Within PBEsol, GeO₈Si₃ [C2] (-2.4% [010] uniaxial strain) is found to have a longest O bond length in the first coordination shell of 1.743 angstrom and a mean lateral strain ε_lat of 0.042 %.
Within r2SCAN, BaMgO₇Te₂ [Ama2] (-1.5% [100] uniaxial strain) is found to have a longest O bond length in the first coordination shell of 2.036 angstrom and a mean lateral strain ε_lat of 0.507 %.
HfO₈SiZr₂ [C2/m] (-1% [100] uniaxial strain) was studied in PBEsol, where its longest O bond length in the first coordination shell equals 2.114 angstrom and its mean lateral strain ε_lat equals 0.335 %.
MoO₆W [Cmm2] (+1% [100] uniaxial strain) was studied in PBE, where its longest O bond length in the first coordination shell equals 1.806 angstrom and its mean lateral strain ε_lat equals -0.367 %.
BiNbO₄ [Cmmm] (pressurized to 12 GPa) was studied in PBEsol, where its longest O bond length in the first coordination shell equals 2.018 angstrom and its relative volume variation equals -6.248 %.
Within r2SCAN, NbO₅Ta [Pmn2₁] is found to have a longest O bond length in the first coordination shell of 2.230 angstrom.
O₂Si [Ima2] was studied in PBEsol, where its longest O bond length in the first coordination shell equals 1.622 angstrom.
Ge₂HfO₈Sn [Cmm2] ((010)-plane biaxial strain: -1.2%) was studied in PBEsol, where its longest O bond length in the first coordination shell equals 2.068 angstrom and its (010) out-of-plane strain equals 0.384 %.
Within PBEsol, O₄PTi [Cmcm] ((010)-plane biaxial strain: +1%) is found to have a longest O bond length in the first coordination shell of 1.582 angstrom and a (010) out-of-plane strain of -0.870 %.
AgCuO [Cmcm] was studied in PBEsol, where its longest O bond length in the first coordination shell equals 1.824 angstrom.
Nb₂O₁₀Zr₃ [C2/m] (-1.6% [100] uniaxial strain) was studied in PBEsol, where its longest O bond length in the first coordination shell equals 2.563 angstrom and its mean lateral strain ε_lat equals 0.638 %.
O₄TiZr [Cmmm] was studied in PBE, where its longest O bond length in the first coordination shell equals 2.129 angstrom.
Within PBE, BaTi2O5 [C2/m] (+1.5% biaxial strain in the (001) plane) is found to have a longest O bond length in the first coordination shell of 2.190 angstrom and a (001) out-of-plane strain of -1.975 %.
Si2P2O [Cmc21] (+1% biaxial strain in the (001) plane) was studied in PBE, where its longest O bond length in the first coordination shell equals 1.686 angstrom and its (001) out-of-plane strain equals -0.168 %.
LuInTa2O8 [P2] (-1.5% biaxial strain in the (001) plane) was studied in r2SCAN, where its longest O bond length in the first coordination shell equals 2.150 angstrom and its (001) out-of-plane strain equals 1.231 %.
HfTaGeO6 [Imm2] was studied in r2SCAN, where its longest O bond length in the first coordination shell equals 2.590 angstrom.
Within r2SCAN, O₅SnW [Pmc2₁] (-2% [001] uniaxial strain) is found to have a longest O bond length in the first coordination shell of 1.978 angstrom and a mean lateral strain ε_lat of 0.286 %.
Within PBEsol, Be₄La₂O₁₀ScY [P1] is found to have a longest O bond length in the first coordination shell of 1.682 angstrom.
Within PBEsol, Fe₃NiO₄ [Pmmm] ((001)-plane biaxial strain: -1%) is found to have a longest O bond length in the first coordination shell of 2.145 angstrom and a (001) out-of-plane strain of 1.532 %.
Within PBE, GeSiN2O [Cm] (-2% uniaxial strain along [100]) is found to have a longest O bond length in the first coordination shell of 1.777 angstrom and a mean lateral strain ε_lat of 0.335 %.
CaPbHfTiO6 [Pm] (at 12 GPa) was studied in r2SCAN (remark: doubtful: the cells may differ in a second way, such as a distortion that only some of them made, so their differences needn't come from the stated change), where its longest O bond length in the first coordination shell equals 2.167 angstrom and its relative volume variation equals -7.949 %.
HfO₄Ti [Cmmm] ((001)-plane biaxial strain: -1.6%) was studied in PBEsol, where its longest O bond length in the first coordination shell equals 2.058 angstrom and its (001) out-of-plane strain equals 1.131 %.
HfO2 [Pca21] (+1.6% biaxial strain in the (010) plane) was studied in PBEsol, where its longest O bond length in the first coordination shell equals 2.270 angstrom and its (010) out-of-plane strain equals -1.118 %.
Within PBE, MgZn5O6 [Cm] (-0.75% biaxial strain in the (001) plane) is found to have a longest O bond length in the first coordination shell of 2.014 angstrom and a (001) out-of-plane strain of 0.837 %.
Within r2SCAN+D3(BJ), Hg₂O₃Te [Pma2] is found to have a longest O bond length in the first coordination shell of 2.187 angstrom.
Within r2SCAN, O₉Pb₃Ti₂Zr [Pmm2] is found to have a longest O bond length in the first coordination shell of 2.124 angstrom.
Within PBEsol, BaO₃Si [Amm2] ((001)-plane biaxial strain: -1%) is found to have a longest O bond length in the first coordination shell of 1.751 angstrom and a (001) out-of-plane strain of 0.681 %.
CaSrTi2O6 [Pmm2] (-0.5% biaxial strain in the (001) plane) was studied in PBE, where its longest O bond length in the first coordination shell equals 1.962 angstrom and its (001) out-of-plane strain equals 1.178 %.
Within PBE, brookite (O₂Ti) (+1.5% [010] uniaxial strain) is found to have a longest O bond length in the first coordination shell of 2.102 angstrom and a mean lateral strain ε_lat of -0.528 %.
Within PBEsol, Bi₂O₆W [Cmce] is found to have a longest O bond length in the first coordination shell of 2.362 angstrom.
AsO₈TaY₂ [Cm] ((100)-plane biaxial strain: -1%) was studied in PBE, where its longest O bond length in the first coordination shell equals 2.324 angstrom and its (100) out-of-plane strain equals 1.226 %.
O₁₀Ta₃V [Pm] (-1% [010] uniaxial strain) was studied in PBE, where its longest O bond length in the first coordination shell equals 2.222 angstrom and its mean lateral strain ε_lat equals 0.300 %.